{"compound": "GeAs2Se4", "space_group": "R-3m", "system": "neutral As monovacancy (VAs)", "method": "r²SCAN+rVV10", "change of the net moment by a vacancy [μB]": 0.00}
{"compound": "sulvanite Cu3NbS4", "space_group": "P-43m", "system": "neutral Cu vacancy", "method": "r²SCAN", "change of the net moment by a vacancy [μB]": 0.00}
{"compound": "AgHg2AlSe4", "space_group": "I-4", "system": "neutral Hg monovacancy (VHg)", "method": "r²SCAN+rVV10", "change of the net moment by a vacancy [μB]": 0.00}
{"compound": "SrGa2Se4", "space_group": "Cccm", "system": "neutral Ga monovacancy (VGa)", "method": "r²SCAN", "change of the net moment by a vacancy [μB]": 1}
{"compound": "stannite Cu2ZnSiTe4", "system": "neutral Te monovacancy (VTe)", "method": "r²SCAN", "change of the net moment by a vacancy [μB]": 0.00}
{"compound": "Zn2Co3O8", "space_group": "C2/m", "system": "neutral O monovacancy (VO)", "method": "r²SCAN", "change of the net moment by a vacancy [μB]": -2}
{"compound": "TiFe14Ga", "space_group": "Cmmm", "system": "neutral Fe monovacancy (VFe)", "method": "r²SCAN", "change of the net moment by a vacancy [μB]": -2.28}
{"compound": "ScPt2In2", "space_group": "P-3m1", "system": "neutral Sc vacancy", "method": "r²SCAN", "change of the net moment by a vacancy [μB]": 0.00}
{"compound": "YTi4N6", "space_group": "C2/m", "system": "neutral N monovacancy (VN)", "method": "r²SCAN", "change of the net moment by a vacancy [μB]": 0.00}
{"compound": "Li6Mn9O20", "space_group": "P-1", "system": "neutral O monovacancy (VO)", "method": "r²SCAN+U", "change of the net moment by a vacancy [μB]": 2}
{"compound": "β-Ni2P2O7", "system": "neutral O monovacancy (VO)", "method": "r²SCAN+U", "change of the net moment by a vacancy [μB]": 0.00}
{"compound": "Y4CuTe3", "space_group": "R-3m", "system": "neutral Cu monovacancy (VCu)", "method": "r²SCAN+rVV10", "change of the net moment by a vacancy [μB]": 0.00}